Calculated properties

At the SevenNet-0 (machine-learned potential) level, rock salt lanthanum monotelluride shows a heat of formation of -1.60 eV/atom. In experiments on it, the formation enthalpy is -279.2 kJ/mol (298 K, Knudsen effusion mass spectrometry).